Calculated properties

| Crystal | Symmetry | System | Method | Remark | Overall reaction energy, normalized per atom removed [eV] |
|---|---|---|---|---|---|
| bulk solid phase of SnO2 | P42/mnm | etch reaction SnO2(s) + 4 Hacac(g) → Sn(acac)4(g) + 2 H2O(g) | rev-vdW-DF2//r²SCAN+rVV10 | only r2SCAN+rVV10 has a lab check's verdict | 1.19 |
| clean In2O3(111) slab with the bixbyite structure | - | reaction In* + 3 HCl(g) + NH3(g) → In vacancy holding 3 H + InCl3(NH3)(g) at a top In atom (originally bonded to 5 O), lateral cell area of 1.78 nm² | RPBE//r²SCAN+rVV10 | not checked against measurements; the last uptake includes an O atom's return to its site | -2.50 |
| fluorinated (10-10)-oriented wurtzite ZnO, fluorine areal density 11.9×10¹⁴ cm⁻² | - | reaction Zn* + 2 F* + 2 Hacac(g) → Zn vacancy + Zn(acac)2(g) + 2 HF(g) at a top Zn atom (originally bonded to 4 F and 1 O), lateral cell area of 1.34 nm² | HSE06-D3(BJ)//r²SCAN+rVV10 | r2SCAN+rVV10 missed its lab check on which materials etch; the surface is metastable, as it has a lower form | 1.49 |
| m-ZrO2(-111) fluorinated to 18.0 F per nm² | - | reaction Zr* + 4 F* + HCl(g) → Zr vacancy + ZrF3Cl(g) + HF(g) at a top Zr atom (originally bonded to already come out onto the surface, 6.4 Å from its site, and has 6 F), rebuilt surface, 1.33 nm² simulation cell | r²SCAN+rVV10 | this method missed its lab check on which materials etch; the surface has many rebuilt forms, and lower ones may exist; the surface is metastable, as it has a lower form | 2.72 |
| ZnF2(110) surface | - | reaction Zn* + 2 F* + C2H6(g) → Zn vacancy + ZnF(C2H5)(g) + HF(g) at a top Zn atom (originally bonded to 5 F), lateral cell area of 1.65 nm² | r²SCAN+rVV10 | this method missed its lab check on which materials etch | 4.74 |
| Ir(111) surface with an adatom | - | reaction Ir* + 3 HCOOH(g) → Ir(HCOO)3(g) + 1.5 H2(g) at the added Ir atom (originally bonded to 3 Ir), lateral cell area of 1.59 nm² | RPBE//r²SCAN+rVV10 | not checked against measurements; its electronic state is in doubt | 1.36 |
| bulk solid phase of CdF2 | Fm-3m | etch reaction CdF2(s) + 2 CH4(g) → Cd(CH3)2(g) + 2 HF(g) | ωB97M-V//r²SCAN+rVV10 | only r2SCAN+rVV10 has a lab check's verdict | 4.58 |
| bulk solid phase of ZrF4 | C2/c | etch reaction ZrF4(s) + 3 CH4(g) → ZrF(CH3)3(g) + 3 HF(g) | rev-vdW-DF2//r²SCAN+rVV10 | only r2SCAN+rVV10 has a lab check's verdict | 9.18 |
| MgF2(110) surface | - | reaction Mg* + 2 F* + SiCl4(g) → Mg vacancy + MgFCl(g) + SiFCl3(g) at a top Mg atom (originally bonded to 5 F), lateral cell area of 1.58 nm² | ωB97M-V//r²SCAN+rVV10 | r2SCAN+rVV10 missed its lab check on which materials etch | 5.22 |
| LaF3(0001) surface | - | reaction La* + 3 F* + iPrOH(g) → La vacancy + LaF2(OiPr)(g) + HF(g) at a top La atom (originally bonded to 9 F), lateral cell area of 1.33 nm² | RPBE//r²SCAN+rVV10 | r2SCAN+rVV10 missed its lab check on which materials etch | 3.72 |
| ScF3(100) at its fivefold site | - | reaction Sc* + 3 F* + 3 H(Me2amd)(g) → Sc vacancy + Sc(Me2amd)3(g) + 3 HF(g) (Me2amd = N,N'-dimethylacetamidinate) at a top Sc atom (originally bonded to 5 F), 1.62 nm² cell | ωB97M-V//r²SCAN+rVV10 | r2SCAN+rVV10 missed its lab check on which materials etch; the vacancy's form may be peculiar to r2SCAN+rVV10 | 6.43 |
| bulk YF3 | Pnma | etch reaction YF3(s) + 2 CH4(g) → YF(CH3)2(g) + 2 HF(g) | HSE06-D3(BJ)//r²SCAN+rVV10 | only r2SCAN+rVV10 has a lab check's verdict | 9.77 |